| crystal | space group | case | functional | remark | formation enthalpy [eV] |
|---|---|---|---|---|---|
| GeSi7 | P-43m | neutral Si vacancy (next to 4 Si), 32-atom cell, Ge-rich | PET-OMAD-S (machine-learned potential) | - | 3.1 |
| In6P3As2Sb | P-4m2 | neutral Sb-on-As antisite, 24-atom cell, from the pure elements | revTPSS | doubtful: it includes the strain energy of another functional's geometry | 0.6 |
| Cu2ZnGeTe4 | I-42m | neutral Te-on-Cu antisite, under -0.5% of biaxial strain in the (001) plane (on the ordered crystal's own axes), 32-atom cell, from the pure elements | DFT (PBEsol) | - | 2.0 |
| CoNi₃Si₈ | Cmmm, orthorhombic | neutral silicon interstitial, 24-atom supercell, elemental reference states | r2SCAN meta-GGA | - | 5.2 |
| Ti₂NbMoN₄ | P-3m1, trigonal | neutral nitrogen vacancy (next to 3 Nb and 3 Ti), 32-atom supercell, elemental reference states | DFT (PBEsol) | - | 3.4 |
| LaRh3B2 | P6/mmm | neutral La vacancy, 36-atom cell, from the pure elements | PET-MAD-S 1.6 (machine-learned potential) | - | 1.4 |
| WSiC₂ | P6₃mc, hexagonal | neutral silicon antisite on the carbon site (next to 3 Si and 1 W), 32-atom supercell, elemental reference states | PET-OMat-S (machine-learned potential) | - | 2.4 |
| Pt₃TeSSe₄ | Cm, monoclinic | neutral tellurium antisite on the platinum site (next to 2 S and 4 Se), 27-atom supercell, elemental reference states | PET-OMat-S (machine-learned potential) | doubtful: it includes the strain energy of another functional's geometry | 1.8 |
| ordered Sn₀.₅Ge₀.₅O | P4/nmm, tetragonal | neutral tin antisite on the germanium site, 32-atom supercell, elemental reference states | DFT-LDA | doubtful: it includes the strain energy of another functional's geometry | -0.5 |
| Na₂S | Pnma, orthorhombic | neutral sodium vacancy (3-fold site), 24-atom cell, S-rich growth conditions | PBE+D3 | doubtful: it includes the strain energy of another functional's geometry | 1.1 |
| ordered Sn₀.₅Ge₀.₂₅Si₀.₂₅ | P-4m2, tetragonal | neutral silicon antisite on the germanium site, 32-atom supercell, elemental reference states | DFT (PBEsol) | - | 0.2 |
| GeBiSbTe₄ | - | neutral germanium vacancy in a sheet, 28-atom supercell, elemental reference states | PET-OMAD-S (machine-learned potential) | - | 1.4 |